{"compound": "monoclinic Cu2MgSe3SnTe", "space_group": "Cm", "method": "DFT (r2SCAN)", "mean distance between the tellurium site and the 4 closest atoms [Å]": 2.669}
{"compound": "Li2BaSiO4", "space_group": "I-42m", "method": "SevenNet-l3i5 (machine-learned potential)", "lowest zone-center optical phonon frequency (negative if imaginary) [cm-1]": 129.4}